First-principles data

coincidence interface of Cu(111) with Ti(0001), 4:3 coincidence cell, rotation angle 30°, Ti strained by -0.6% and -0.6% | PBEsol (remark: not checked against measurements; an idealized interface) | work of cleaving inside the Cu, leaving its interfacial layer attached 3.06 J/m2
coincidence interface of Cu(111) with N-terminated WC-type TaN(0001), 4:3 surface unit cells, twist angle 30°, in-plane strain in TaN of -0.6% and -0.6% | r2SCAN+rVV10 (remark: not checked against measurements; an idealized interface) | work of cleaving inside the Cu, leaving its interfacial layer attached 3.93 J/m2
coincidence interface of Cu(111) with Al-terminated wurtzite AlN(0001), 13:9 surface unit cells, twist angle 13.9°, in-plane strain in AlN of -2.2% and -2.2% | r2SCAN+rVV10 (remark: not checked against measurements; an idealized interface) | work of cleaving inside the Cu, leaving its interfacial layer attached 3.34 J/m2
coincidence interface of Cu(111) with Mo(110), 10:8 coincidence cell, rotation angle 5.3°, Mo strained by 0.3% and -1.7% | r2SCAN+rVV10 (remark: not checked against measurements; an idealized interface) | work of cleaving inside the Cu, leaving its interfacial layer attached 3.72 J/m2
coincidence interface of Cu(111) with O-terminated α-quartz SiO2(0001), 4:1 surface unit cells, twist angle 0°, in-plane strain in SiO2 of 2.8% and 2.8% | RPBE (remark: not checked against measurements; an idealized interface; the bare oxygen-rich face may have a lower form; the clean interface may be only metastable) | work of cleaving inside the Cu, leaving its interfacial layer attached 2.24 J/m2
coherent interface of Cu(111) with Ru(0001), 1:1 coincidence cell, rotation angle 0°, Ru strained by -6.5% and -6.5% | r2SCAN+rVV10 (remark: not checked against measurements; an idealized interface; the partner is strained, as a thick film wouldn't be; a lower structure may exist; the partner has distorted) | work of cleaving inside the Cu, leaving its interfacial layer attached 3.60 J/m2
coincidence interface of Cu(001) with TiN(001), 13:9 surface unit cells, twist angle 33.7°, in-plane strain in TiN of 1.5% and 1.5% | RPBE (remark: not checked against measurements; an idealized interface) | work of cleaving inside the Cu, leaving its interfacial layer attached 2.00 J/m2